Relaxed structures from a DFT study of these cases:
- interstitial B in Ti2CN (I41/amd)
- a neutral C vacancy in Ti2CN (I41/amd); reconstructed, with one N atom moved from its own site to a site of C
- B trapped at a vacancy of C in Ti2CN (I41/amd)
- a neutral N vacancy in Ti2CN (I41/amd)
- B trapped at a vacancy of N in Ti2CN (I41/amd)
- a neutral Ti vacancy in Ti2CN (I41/amd)
- B trapped at a vacancy of Ti in Ti2CN (I41/amd)
- B migration by the interstitial mechanism in Ti2CN (I41/amd)

They can include metastable forms, forms that only their symmetry keeps from distorting, and reference structures, such as a clean host or a free molecule. Many lattices were held, and may come from another functional. Learned potentials proposed many of the starting structures, and made any amorphous part.

A supercell (1 B, 32 C, 32 N and 64 Ti atoms), relaxed in r2SCAN:
129
Lattice="-8.5547 -8.5547 0 8.5547 -8.5547 0 0 8.5547 8.5935" pbc="T T T"
N -2.117 -14.974 0.003
Ti 0 -14.972 0.014
Ti -4.277 -10.695 0.022
Ti -0.015 -10.69 0.022
N 2.142 -10.716 0.004
Ti 4.295 -10.709 0.043
C -4.274 -8.556 0.002
Ti 2.153 -8.634 0.037
C 4.304 -8.58 0.025
N -6.413 -6.42 0.012
Ti -4.273 -6.42 0.031
Ti -0.003 -6.41 0.038
C -4.279 -4.285 0.001
C -0.007 -4.266 0.001
N -2.137 -2.14 0.009
Ti -0.004 -2.13 0.043
N 2.171 -6.439 0.075
Ti 4.356 -6.426 0.083
C -0.007 -14.974 2.114
N -2.149 -12.822 2.138
Ti -0.023 -12.82 2.112
N 2.137 -12.83 2.132
C -4.283 -10.689 2.145
C -0.009 -10.685 2.138
Ti -4.281 -8.554 2.127
Ti -0.012 -8.553 2.121
Ti 4.293 -8.566 2.136
N -2.143 -8.549 2.144
Ti -6.423 -6.421 2.149
C 0 -6.413 2.14
Ti -4.264 -4.278 2.124
Ti -0.001 -4.272 2.13
N 2.136 -4.277 2.148
Ti 4.276 -4.268 2.124
Ti -0.001 -0.011 2.116
Ti -2.15 -10.681 2.161
Ti 2.138 -10.677 2.158
N 2.141 -8.555 2.163
C -4.291 -6.416 2.165
Ti -2.144 -6.419 2.168
Ti 2.142 -6.422 2.169
C 4.279 -6.418 2.167
Ti 6.402 -6.418 2.154
N -2.139 -4.278 2.151
C -4.273 -2.143 2.153
Ti -2.136 -2.137 2.178
C 0.001 -2.14 2.154
Ti 2.14 -2.132 2.169
N -2.137 -0.007 2.15
N 2.138 0.01 2.167
N -0.075 -12.768 4.228
Ti -0.017 -10.675 4.246
Ti -6.394 -4.177 4.199
Ti -0.102 2.091 4.154
C -2.149 -10.683 4.288
C 2.137 -10.673 4.292
Ti -2.141 -8.553 4.315
Ti 2.14 -8.557 4.315
N -0.003 -8.545 4.288
Ti -4.264 -6.415 4.272
C -2.14 -6.413 4.294
Ti -0.008 -6.418 4.266
C 2.132 -6.414 4.311
Ti 4.269 -6.417 4.272
C 6.387 -6.416 4.288
N -4.286 -4.271 4.29
Ti -2.139 -4.274 4.319
N -0.002 -4.277 4.295
Ti 2.132 -4.273 4.314
N 4.263 -4.277 4.292
Ti 6.404 -4.264 4.306
Ti -4.269 -2.13 4.268
C -2.137 -2.14 4.298
Ti -0.001 -2.13 4.269
C 2.136 -2.14 4.299
Ti 4.273 -2.137 4.26
N -4.28 0 4.299
Ti -2.151 -0.008 4.325
N -0.006 0.003 4.287
Ti 2.146 -0.003 4.34
N 4.276 0.001 4.301
C 2.064 2.188 4.452
B 1.257 2.962 5.611
C -2.118 -8.557 6.446
Ti -2.123 -6.419 6.418
N 0.02 -6.412 6.439
Ti 2.143 -6.431 6.429
C -2.139 -4.276 6.441
C 2.133 -4.294 6.442
C 6.393 -4.271 6.448
N -4.29 -2.153 6.444
Ti 2.142 -2.157 6.424
Ti -6.413 -2.134 6.415
Ti -2.145 -2.133 6.421
N 0.001 -2.134 6.446
Ti 6.396 -2.128 6.417
C -6.411 -0.008 6.446
C -2.121 0.015 6.441
N -4.27 2.136 6.444
Ti -2.183 2.149 6.409
N 0.141 2.228 6.353
C 2.066 4.123 6.391
N -0.008 -10.664 6.451
Ti 0.004 -8.564 6.469
N -4.17 -6.449 6.472
Ti -4.262 -4.259 6.467
Ti -0.006 -4.268 6.463
Ti 4.27 -4.268 6.47
N 4.279 -2.163 6.45
C 2.168 -0.072 6.473
Ti 4.339 -0.09 6.487
Ti -4.274 -0.018 6.474
Ti 0.014 -0.032 6.472
Ti -0.103 4.429 6.505
Ti 2.473 1.899 6.72
Ti -2.137 -4.262 8.568
C -0.003 -4.276 8.582
Ti 2.137 -4.27 8.579
N -2.142 -2.134 8.588
C -8.547 0.002 8.591
Ti -6.411 -0.015 8.577
Ti -2.133 0.006 8.561
C 0.009 0.006 8.587
Ti 6.431 -0.02 8.58
N -2.124 2.144 8.582
Ti -2.148 4.28 8.585
Ti 2.135 4.284 8.587
C 4.277 4.274 8.592
N 2.138 6.403 8.58

A supercell (1 B, 31 C, 32 N and 64 Ti atoms), relaxed in r2SCAN:
128
Lattice="-8.5547 -8.5547 0 8.5547 -8.5547 0 0 8.5547 8.5935" pbc="T T T"
Ti 0 -14.949 0.014
C 0 -12.825 0.001
Ti -4.278 -10.694 0.024
Ti 0 -10.691 0.022
Ti 4.277 -10.694 0.024
C -4.27 -8.555 0.001
C 0 -8.555 0.001
C 4.269 -8.555 0.001
Ti -4.278 -6.415 0.024
Ti 0 -6.419 0.022
Ti 4.277 -6.415 0.024
C -4.278 -4.277 0.001
C 0 -4.284 0.001
C 4.277 -4.277 0.001
Ti 0 -2.16 0.013
B 0 0 0.001
Ti 0 -12.832 2.129
C 0 -10.694 2.147
Ti -4.275 -8.554 2.13
Ti 0 -8.555 2.128
Ti 4.274 -8.555 2.13
C -4.278 -6.415 2.149
C -0.001 -6.416 2.147
C 4.277 -6.415 2.149
Ti -4.278 -4.277 2.127
Ti -0.001 -4.277 2.129
Ti 4.277 -4.277 2.127
C -4.278 -2.14 2.149
C 4.277 -2.14 2.149
Ti -2.139 -10.694 2.171
Ti 2.138 -10.694 2.171
N -2.139 -8.555 2.151
N 2.138 -8.555 2.151
Ti -6.418 -6.417 2.171
Ti -2.139 -6.415 2.171
Ti 2.138 -6.415 2.171
Ti 6.417 -6.417 2.171
C 8.554 -6.411 2.151
N -6.416 -4.276 2.151
N -2.14 -4.278 2.151
N 2.139 -4.278 2.151
N 6.415 -4.276 2.151
Ti -2.138 -2.137 2.171
C 0 -2.143 2.151
Ti 2.137 -2.137 2.171
N -2.147 0 2.159
Ti 0 0 2.167
N 2.146 0 2.159
N 0 -12.832 4.294
Ti 0 -10.696 4.276
Ti -2.145 -8.554 4.318
N 0 -8.555 4.286
Ti 2.144 -8.554 4.318
Ti -4.277 -6.413 4.273
C -2.14 -6.415 4.297
Ti 0 -6.413 4.276
C 2.139 -6.415 4.297
Ti 4.276 -6.413 4.273
Ti -6.413 -4.278 4.32
N -4.278 -4.277 4.295
Ti -2.142 -4.277 4.32
N 0 -4.277 4.294
Ti 2.142 -4.277 4.32
N 4.277 -4.277 4.295
Ti 6.412 -4.278 4.32
C -6.416 -2.14 4.297
Ti -4.278 -2.141 4.273
C -2.14 -2.139 4.298
Ti 0 -2.144 4.277
C 2.139 -2.14 4.298
Ti 4.278 -2.141 4.273
C 6.415 -2.14 4.297
N -4.278 0 4.296
Ti -2.142 0 4.319
N 0 0 4.304
Ti 2.142 0 4.319
N 4.278 0 4.296
C -2.14 2.14 4.298
Ti -0.001 2.144 4.277
C 2.139 2.14 4.298
Ti -0.001 -8.554 6.427
Ti -2.139 -6.418 6.424
N 0 -6.409 6.44
Ti 2.139 -6.418 6.424
C -6.416 -4.277 6.444
C -2.14 -4.277 6.444
C 2.139 -4.277 6.444
C 6.415 -4.277 6.444
Ti -6.416 -2.136 6.424
N -4.277 -2.139 6.447
Ti -2.14 -2.137 6.423
N -0.001 -2.138 6.447
Ti 2.139 -2.137 6.423
N 4.276 -2.139 6.447
Ti 6.415 -2.136 6.424
C -6.412 0 6.44
C -2.139 0 6.446
C 2.139 0 6.446
C 6.411 0 6.44
N -4.277 2.139 6.447
Ti -2.14 2.137 6.423
N 0 2.138 6.447
Ti 2.139 2.138 6.423
N 4.276 2.139 6.447
N 0 6.409 6.441
Ti -4.278 -4.277 6.468
Ti 0 -4.276 6.463
Ti 4.277 -4.277 6.468
Ti -4.277 0 6.466
Ti 0 0 6.467
Ti 4.276 0 6.466
Ti 0 4.276 6.463
N -2.146 -6.409 8.592
N 2.145 -6.409 8.592
Ti -2.141 -4.278 8.571
Ti 2.14 -4.278 8.571
N -2.139 -2.138 8.592
N 2.138 -2.138 8.592
N 6.409 -2.146 8.591
Ti -6.394 0 8.58
Ti -2.137 0 8.571
Ti 2.136 0 8.571
Ti 6.393 0 8.58
N -2.139 2.138 8.592
N 2.138 2.138 8.592
Ti -2.141 4.278 8.571
Ti 2.14 4.278 8.571
N 2.145 6.409 8.591

A supercell (1 B, 32 C, 31 N and 64 Ti atoms), relaxed in r2SCAN:
128
Lattice="-8.5547 -8.5547 0 8.5547 -8.5547 0 0 8.5547 8.5935" pbc="T T T"
Ti 0.003 -14.97 0.023
C -0.001 -12.833 0.001
Ti -4.274 -10.694 0.021
Ti -0.005 -10.694 0.021
Ti 4.243 -10.694 0.005
C -4.279 -8.555 0.001
C -0.001 -8.555 0.001
C -8.544 -8.543 0.001
C 4.265 -8.543 0.001
Ti -4.282 -6.418 0.023
Ti 0.004 -6.418 0.023
Ti 4.272 -6.415 0.023
C -4.29 -4.29 0.001
C 0.011 -4.29 0.001
C 4.276 -4.278 0.001
Ti 0.032 -2.139 0.005
Ti -0.002 -12.829 2.125
C -0.001 -10.694 2.149
Ti -4.277 -8.559 2.125
Ti -0.002 -8.559 2.125
Ti 4.273 -8.557 2.124
C -4.28 -6.417 2.15
C 0.001 -6.417 2.15
C 4.275 -6.416 2.15
Ti -4.282 -4.276 2.124
Ti 0.003 -4.276 2.124
Ti 4.278 -4.274 2.125
C 4.276 -2.139 2.149
Ti 0.003 -0.002 2.124
C 0.001 2.138 2.15
Ti -2.139 -10.694 2.163
Ti 2.138 -10.694 2.17
C 4.265 -10.694 2.158
N -2.14 -8.556 2.153
N 2.137 -8.554 2.151
Ti -6.417 -6.416 2.173
Ti -2.139 -6.415 2.17
Ti 2.138 -6.416 2.174
Ti 6.415 -6.418 2.17
N -6.418 -4.279 2.151
N -2.139 -4.293 2.163
N 2.139 -4.279 2.151
N 6.415 -4.277 2.153
Ti -2.139 -2.139 2.17
C 0.01 -2.139 2.158
Ti 2.137 -2.139 2.17
N -2.139 0.015 2.163
N 2.139 0.001 2.151
C -2.139 -10.694 4.285
Ti -0.002 -10.694 4.277
Ti -2.139 -8.555 4.319
N 0 -8.553 4.295
Ti 2.139 -8.555 4.321
N 4.275 -8.553 4.294
Ti -4.28 -6.417 4.273
C -2.139 -6.416 4.3
Ti 0.001 -6.417 4.273
C 2.138 -6.416 4.297
Ti 4.275 -6.416 4.273
Ti -6.416 -4.278 4.321
N -4.28 -4.279 4.294
Ti -2.139 -4.276 4.315
N 0.001 -4.279 4.294
Ti 2.137 -4.278 4.321
N 4.276 -4.279 4.295
Ti 6.415 -4.277 4.319
C -6.417 -2.139 4.296
Ti -4.279 -2.139 4.274
C -2.139 -2.139 4.311
Ti 0 -2.139 4.274
C 2.138 -2.139 4.296
Ti 4.278 -2.139 4.277
Ti -2.139 -0.002 4.315
N 0.001 0.001 4.294
Ti 2.137 0 4.321
N 4.276 0.001 4.295
C -2.139 2.138 4.3
Ti 0.001 2.139 4.273
C 2.138 2.138 4.297
N 0 4.275 4.295
C 2.138 -8.553 6.442
C -2.139 -8.544 6.434
Ti -2.14 -6.418 6.424
N 0 -6.416 6.445
Ti 2.138 -6.416 6.42
C -2.14 -4.278 6.442
C 2.137 -4.279 6.442
N -8.539 -2.139 6.433
Ti -6.418 -2.139 6.422
N -4.277 -2.139 6.445
Ti -2.139 -2.139 6.43
N -0.002 -2.139 6.445
Ti 2.139 -2.139 6.422
N 4.261 -2.139 6.433
Ti 6.415 -2.139 6.424
C -2.139 0 6.442
C 2.137 0.001 6.442
N -4.279 2.138 6.445
Ti -2.14 2.14 6.423
N 0 2.138 6.445
Ti 2.138 2.138 6.42
N 4.276 2.139 6.445
C -2.139 4.266 6.434
C 2.138 4.275 6.442
Ti -0.002 -8.554 6.469
Ti -4.276 -4.274 6.469
Ti -0.003 -4.275 6.469
Ti 4.277 -4.278 6.469
Ti -4.276 -0.004 6.469
Ti -0.003 -0.004 6.469
Ti 4.277 0 6.469
Ti -0.002 4.276 6.469
N -2.139 -6.396 8.592
N 2.138 -6.416 8.592
Ti -2.14 -4.274 8.575
Ti 2.136 -4.279 8.57
N -6.396 -2.139 8.591
N -2.14 -2.139 8.592
N 2.117 -2.139 8.591
B 6.415 -2.139 8.592
Ti -6.415 0.001 8.57
Ti -2.139 -0.004 8.575
Ti 2.136 0.001 8.57
Ti 6.415 0.032 8.589
N -2.14 2.118 8.592
N 2.138 2.138 8.592
Ti -2.139 4.245 8.589
Ti 2.14 4.275 8.57

A supercell (1 B, 32 C, 31 N and 64 Ti atoms), relaxed in r2SCAN:
128
Lattice="-8.5547 -8.5547 0 8.5547 -8.5547 0 0 8.5547 8.5935" pbc="T T T"
C 0.004 -17.102 0
Ti -0.002 -14.97 0.022
C -0.001 -12.834 0
Ti -4.276 -10.693 0.02
Ti -0.006 -10.693 0.017
C -4.279 -8.554 0.001
C -0.001 -8.553 0
Ti -4.278 -6.417 0.019
Ti -0.002 -6.417 0.022
Ti 4.277 -6.416 0.019
C 0.004 -4.285 0
C 4.276 -4.278 0.001
Ti -0.003 -2.139 0.009
Ti -0.002 -12.831 2.125
C -0.008 -10.693 2.148
B 4.273 -10.693 2.15
Ti -4.278 -8.56 2.127
Ti -0.002 -8.556 2.125
Ti 4.274 -8.533 2.135
C -4.279 -6.423 2.148
C -0.001 -6.416 2.148
C 4.276 -6.41 2.148
Ti -4.281 -4.299 2.135
Ti 0.001 -4.279 2.125
Ti 4.277 -4.272 2.127
Ti -2.114 -2.139 2.149
C 4.276 -2.139 2.148
Ti 0.001 0.001 2.125
C -0.001 2.138 2.148
Ti -2.143 -10.693 2.166
Ti 2.117 -10.693 2.159
N -2.14 -8.555 2.152
N 2.131 -8.548 2.15
Ti -6.419 -6.416 2.171
Ti -2.138 -6.414 2.168
Ti 2.135 -6.417 2.171
Ti 6.417 -6.418 2.168
N -6.425 -4.285 2.151
N -2.132 -4.293 2.157
N 2.138 -4.277 2.151
N 6.415 -4.277 2.152
C 0.011 -2.139 2.154
Ti 2.139 -2.139 2.168
N -2.133 0.015 2.156
N 2.138 0 2.151
C -2.14 -10.693 4.29
Ti -0.004 -10.693 4.277
Ti -2.139 -8.559 4.32
N -0.001 -8.553 4.296
Ti 2.138 -8.558 4.318
N 4.276 -8.546 4.301
Ti -4.279 -6.418 4.278
C -2.139 -6.416 4.3
Ti -0.001 -6.417 4.274
C 2.137 -6.416 4.298
Ti 4.276 -6.414 4.278
Ti -6.417 -4.275 4.318
N -4.279 -4.286 4.301
Ti -2.14 -4.273 4.315
N 0 -4.279 4.295
Ti 2.136 -4.276 4.319
N 4.276 -4.278 4.296
Ti 6.416 -4.274 4.32
C -6.422 -2.139 4.301
Ti -4.277 -2.139 4.313
C -2.135 -2.139 4.309
Ti -0.001 -2.139 4.276
C 2.137 -2.139 4.295
Ti 4.278 -2.139 4.277
Ti -2.14 -0.005 4.315
N 0 0.001 4.294
Ti 2.136 -0.002 4.319
N 4.276 0 4.296
C -2.139 2.139 4.3
Ti -0.001 2.139 4.274
C 2.137 2.139 4.298
N -0.002 4.276 4.296
C 2.137 -8.553 6.444
C -2.139 -8.548 6.438
Ti -2.137 -6.417 6.425
N -0.001 -6.416 6.447
Ti 2.134 -6.416 6.422
C -2.139 -4.279 6.443
C 2.136 -4.279 6.443
N -8.548 -2.139 6.44
Ti -6.423 -2.139 6.426
Ti -2.134 -2.139 6.427
N -0.002 -2.139 6.445
Ti 2.134 -2.139 6.424
N 4.268 -2.139 6.433
Ti 6.418 -2.139 6.443
C -2.139 0.002 6.443
C 2.136 0.002 6.443
N -4.278 2.139 6.448
Ti -2.137 2.14 6.425
N -0.001 2.139 6.447
Ti 2.134 2.138 6.422
N 4.276 2.138 6.447
C -2.139 4.271 6.438
C 2.137 4.276 6.444
Ti -0.001 -8.551 6.468
Ti -4.277 -4.278 6.466
Ti -0.003 -4.278 6.469
Ti 4.276 -4.284 6.465
N -4.278 -2.139 6.454
Ti -4.277 0.001 6.466
Ti -0.003 0.001 6.469
Ti 4.276 0.006 6.465
Ti -0.001 4.274 6.468
N -2.139 -6.403 8.591
N 2.137 -6.417 8.591
Ti -2.141 -4.274 8.573
Ti 2.138 -4.274 8.571
N -6.405 -2.139 8.589
N -2.14 -2.139 8.591
N 2.118 -2.139 8.582
Ti 4.275 -2.139 8.563
C 6.419 -2.139 8.586
Ti -6.416 -0.002 8.571
Ti -2.141 -0.004 8.573
Ti 2.138 -0.003 8.571
C 4.27 0.011 8.59
Ti 6.413 -0.007 8.582
N -2.139 2.126 8.591
N 2.137 2.14 8.591
C -4.285 4.266 8.59
Ti -2.142 4.284 8.582
Ti 2.139 4.28 8.571

A supercell (1 B, 32 C, 32 N and 63 Ti atoms), relaxed in r2SCAN:
128
Lattice="-8.5547 -8.5547 0 8.5547 -8.5547 0 0 8.5547 8.5935" pbc="T T T"
Ti 0.013 -14.941 0.012
C 4.271 -12.835 0
Ti -4.239 -10.689 0.017
Ti 0.005 -10.68 0.01
Ti 4.233 -10.701 0.026
C -4.273 -8.556 0
C 4.292 -8.566 0.003
Ti -4.302 -6.425 0.02
Ti 0.005 -6.403 0.031
N 2.128 -6.399 0.001
Ti 4.272 -6.421 0.019
C 4.279 -4.277 0.002
C -0.05 -4.115 0.041
N -1.928 -2.196 0.065
B -0.58 -2.687 0.567
C -0.057 -2.182 2.007
C -0.001 -14.97 2.144
N -2.136 -12.829 2.15
Ti 0.002 -12.826 2.127
C 0 -10.691 2.128
Ti -4.28 -8.558 2.121
N 2.137 -8.552 2.148
Ti 4.277 -8.555 2.118
Ti 0.004 -8.55 2.123
C 4.278 -6.415 2.148
Ti -4.29 -4.285 2.134
N 2.132 -4.279 2.148
Ti 4.28 -4.277 2.124
Ti 2.144 -2.143 2.117
N -2.138 -0.006 2.148
Ti -0.002 0.004 2.07
N 2.126 -0.011 2.135
N 2.132 -12.832 2.152
Ti -2.14 -10.691 2.172
Ti 2.141 -10.691 2.171
C 4.265 -10.695 2.155
N -2.138 -8.557 2.151
Ti -6.42 -6.423 2.169
C -4.288 -6.426 2.153
Ti -2.154 -6.426 2.19
C -0.001 -6.419 2.15
Ti 2.143 -6.411 2.169
Ti 6.416 -6.416 2.172
N -2.174 -4.309 2.182
Ti -0.007 -4.328 2.185
Ti -2.195 -2.138 2.229
C 4.281 -2.14 2.15
Ti 0.003 -10.686 4.25
N -0.001 -12.832 4.292
C 2.135 -10.693 4.299
Ti -2.138 -8.558 4.323
N 0 -8.556 4.288
Ti 2.135 -8.561 4.325
N 4.272 -8.553 4.299
Ti -4.289 -6.43 4.286
C -2.145 -6.425 4.307
Ti 0.003 -6.432 4.288
C 2.139 -6.419 4.299
Ti 4.273 -6.425 4.277
C 6.415 -6.415 4.295
Ti -6.418 -4.273 4.326
N -4.289 -4.284 4.307
Ti -2.157 -4.289 4.33
N -0.003 -4.279 4.293
Ti 2.146 -4.271 4.311
N 4.278 -4.278 4.295
Ti 6.412 -4.28 4.315
Ti -4.293 -2.132 4.291
C -2.145 -2.14 4.307
Ti -0.008 -2.141 4.262
C 2.128 -2.14 4.275
Ti 4.275 -2.131 4.28
C 6.417 -2.141 4.297
Ti -2.132 0.004 4.316
N -0.002 -0.008 4.279
Ti 2.126 -0.01 4.306
N 4.275 -0.004 4.298
Ti 0.003 2.138 4.275
C 2.133 2.137 4.3
N -0.002 -10.695 6.348
Ti -2.137 -6.424 6.426
N 0.002 -6.415 6.448
Ti 2.134 -6.425 6.425
C -2.139 -4.277 6.448
C 2.139 -4.275 6.439
Ti -2.133 -2.136 6.419
N 0.005 -2.135 6.423
Ti 2.138 -2.135 6.411
Ti 6.478 -2.143 6.419
C -6.422 -0.007 6.45
C -2.135 0.001 6.444
C 2.14 0.003 6.441
N -4.282 2.133 6.445
Ti -2.135 2.14 6.411
Ti 2.129 2.153 6.431
Ti 0.003 -8.582 6.491
Ti -4.282 -4.271 6.472
Ti 0.001 -4.275 6.453
Ti 4.279 -4.268 6.463
Ti -6.462 -2.135 6.462
N -4.268 -2.138 6.45
N 4.288 -2.142 6.457
Ti -4.281 -0.007 6.474
Ti 0.003 0.01 6.464
Ti 4.291 -0.018 6.483
C 6.428 -0.013 6.459
N 4.275 2.137 6.452
N -0.001 2.157 6.457
C -2.14 4.275 6.45
Ti -0.005 4.328 6.463
C 2.126 4.289 6.457
C 0.002 -8.497 8.589
N -2.136 -6.416 8.59
N 2.135 -6.411 8.59
Ti -2.134 -4.286 8.569
C 0.001 -4.268 8.592
Ti 2.14 -4.277 8.566
N -6.302 -2.138 8.589
N -2.114 -2.136 8.591
N 2.157 -2.134 8.587
Ti -6.441 -0.048 8.576
Ti -2.131 0.017 8.567
C 0.005 0.019 8.588
Ti 2.142 0.009 8.566
Ti 6.463 0.021 8.581
N -2.143 2.132 8.59
Ti -2.191 4.197 8.568
Ti 2.147 4.342 8.581
